Simulation summary

When a film, in (010) orientation, of intermetallic HfIn2 (approx. thickness 14 Å, Sn instead of the outermost In) is calculated with optB86b-vdW, the theoretical band gap is 0.0 eV.

We ran PBEsol+D3(BJ)+SOC on NaBaAgSnSe4 (I-4) and found that its lowest optical phonon at the zone centre (negative if imaginary) is 30.13 cm⁻¹.